DFT results

wurtzite CdSe (P63mc) with Al on 6.25% of the Cd sites (1.1×10²¹ cm⁻³), periodic array of neutral dopants, at the undoped r2SCAN+rVV10 lattice, no spin-orbit coupling / HSE06 on r2SCAN geometries (remark: this method missed its lab check) / electron optical effective mass 0.434 mₑ / unscreened plasma frequency 1.87 eV
In2O3 (cubic, Ia-3) with a substitutional Pb content of 4.8×10²⁰/cm³ (1.56% of In lattice sites), neutral dopants periodically arranged on sites of symmetry 2 with 6-fold oxygen coordination, undoped lattice constants from r2SCAN, SOC omitted / LAK on r2SCAN geometries (remark: the same calculation in HSE06 missed its lab check; another form is close in energy, and other methods may prefer it; the mass is rough, as the band is strongly mixed) / electron optical effective mass 0.456 mₑ / unscreened plasma frequency 1.20 eV
R3m phase of InGaZnO4 with niobium impurities occupying 4% of the gallium lattice sites (4.9×10²⁰ per cm³), Ga/Zn layer-ordered crystal, periodic neutral dopants on Cs sites, pristine r2SCAN cell, no SOC / TASK on r2SCAN geometries (remark: the same calculation in HSE06 missed its lab check) / electron optical effective mass 0.443 mₑ / unscreened plasma frequency 1.75 eV
Si-substituted BP (F-43m, B-site dopant fraction 6.25%, dopant concentration 2.7×10²¹ cm⁻³), regularly spaced neutral dopants, constrained to the pristine r2SCAN cell, no SO coupling / LAK on r2SCAN geometries (remark: the same calculation in HSE06 missed its lab check) / electron optical effective mass 0.455 mₑ / unscreened plasma frequency 2.85 eV
R3m γ-InSe with 3.12% Si_In (Si concentration 5.3×10²⁰ cm⁻³), bulk layered material, dopants in the neutral charge state, periodically repeated, on the site beside 3 Se and 1 In above the midplane of its layer (along z), pristine-host r2SCAN+rVV10 cell, 3m point symmetry, without SOC / HSE06 on r2SCAN+rVV10 geometries (remark: this method missed its lab check; another form is close in energy, and other methods may prefer it; the sampled k-points may miss some valleys) / electron optical effective mass 0.350 mₑ / unscreened plasma frequency 1.45 eV